{"formula": "Mn₅Ta₄V", "sg": "P4/mmm", "xc": "r²SCAN+rVV10", "E_form [eV/atom]": -0.16}
{"formula": "AlInPSb", "sg": "P222₁", "xc": "SCAN", "E_form [eV/atom]": -0.29}
{"formula": "KHfBr2Cl", "sg": "Cmcm", "xc": "r2SCAN", "E_form [eV/atom]": -1.58}
{"formula": "Al₂Ni₃Pd₆Pt₅", "sg": "C2", "xc": "PBEsol", "E_form [eV/atom]": -0.32}
{"formula": "CO₃Ti₄", "sg": "Pm3̄m", "xc": "PBEsol", "E_form [eV/atom]": -2.17}
{"formula": "Y3Rh2NiIn3", "sg": "P-62m", "xc": "HSE06", "remark": "doubtful: it includes the strain energy of another functional's geometry", "E_form [eV/atom]": -0.83}
{"formula": "Ag₄MgNiPd₃", "sg": "Imm2", "xc": "r2SCAN", "remark": "doubtful: a missing or small moment may come from starting with too little spin, or none", "E_form [eV/atom]": -0.10}
{"formula": "NiRh₄", "sg": "I4/mmm", "xc": "r²SCAN+rVV10", "E_form [eV/atom]": 0.03}
{"formula": "InBP2", "sg": "P3m1", "xc": "rMS-RPBEl", "remark": "doubtful: it includes the strain energy of another functional's geometry", "E_form [eV/atom]": 0.16}
{"formula": "GaS₈Ti₂V₂", "sg": "Imm2", "xc": "PBEsol", "E_form [eV/atom]": -1.17}
{"formula": "AlMo₂Ti₃", "sg": "P4/mmm", "xc": "r2SCAN", "E_form [eV/atom]": -0.25}
{"formula": "CoGaTi₂", "sg": "P4/mmm", "xc": "AM05", "remark": "doubtful: it includes the strain energy of another functional's geometry", "E_form [eV/atom]": -0.43}